{"compound": "non-crystalline In–Ga–Zn oxide with [In]:[Ga]:[Zn] = 2:3:1", "system": "In atom (bonded to 6 O at 2.11 to 2.40 Å), pristine, quenched model 6", "method": "HSE06 on r²SCAN geometries", "remark": "such values missed their lab check, which had only other elements; a learned potential made the glass", "¹¹⁵In nuclear quadrupole coupling constant (C_Q) [MHz]": 67}
{"compound": "amorphous In-Zn oxide (In:Zn = 1:5)", "system": "In atom (with a share of the trapped electrons; neighbours O at 2.15, 2.20, 2.22 and 2.28 Å; nearest metal Zn at 2.74 Å; 2.74 Å from the defect) at an O vacancy holding one H (charge -1; as H on metal; the missing O was bonded to 1 In and 3 Zn; nearest metals Zn at 1.8 Å, Zn at 2.0 Å, Zn at 2.2 Å, In at 2.7 Å and Zn at 3.0 Å)", "method": "LAK on r²SCAN geometries", "remark": "such values missed their lab check, which had only other elements; a learned potential made the glass; it may ionize in a larger cell; metals trap two of the electrons, and in HSE06 such forms are almost never as stable as charge +1; includes a lasting rearrangement of the glass", "¹¹⁵In nuclear quadrupole coupling constant (C_Q) [MHz]": 132, "asymmetry parameter of the nuclear quadrupole interaction": 0.83}